Calculated properties

self-trapped holes (a peroxide at charge +2) in amorphous In-Ga oxide (In:Ga = 2:1), mean over sites at the top of the valence band, Fermi level at the conduction band minimum, against the perfect film; r²SCAN (remark: a learned potential made the glass; not checked against measurements, and a related check on crystals missed); formation energy (charge +2) 2.33 eV
amorphous indium zinc oxide (5:1 In:Zn) with one O replaced by N, Fermi level at the conduction band edge, reference states ½N$_{2}$ and ½O$_{2}$, oxygen site with original nearest neighbors Zn (2.07 Å) and In (2.16, 2.19, 2.33 Å); HSE (remark: a learned potential made the glass; not checked against measurements, and a related check on crystals missed; a single hole may be bound too weakly; one site in one model); formation energy (charge 0) 4.95 eV
Mo [Im-3m, no. 229], neutral lattice vacancy ($\mathrm{V_{Mo}}$); r²SCAN (remark: not checked against measurements); formation energy 3.11 eV
TiCp adsorbed on Si/Ti-terminated C54-TiSi2(131) (axes a < b < c); RPBE//rev-vdW-DF2 (remark: the same calculation in rev-vdW-DF2 missed its lab check); formation energy (against Ti(s), CH4(g) and H2(g)) 4.79 eV
BBB adsorbate on Si-terminated RhSi(011) with the MnP structure (lattice axes b < a < c); optB88-vdW//rev-vdW-DF2 (remark: the same calculation in rev-vdW-DF2 missed its lab check); formation energy (against BH3(g) and H2(g)) -0.87 eV
P atom adsorbed on the Rh(211) surface; optB88-vdW//rev-vdW-DF2 (remark: the same calculation in rev-vdW-DF2 missed its lab check); formation energy (against PH3(g) and H2(g)) -2.78 eV
SiH$_{3}$SiH$_{2}$ on the Ni/Si-terminated (111) surface of NiSi; optB88-vdW//rev-vdW-DF2 (remark: the same calculation in rev-vdW-DF2 missed its lab check); formation energy (against SiH4(g) and H2(g)) -1.01 eV
SiH2Cl adsorbed on Cu(111); r2SCAN+rVV10//rev-vdW-DF2 (remark: the same calculation in rev-vdW-DF2 missed its lab check); formation energy (against SiH4(g), HCl(g) and H2(g)) -1.70 eV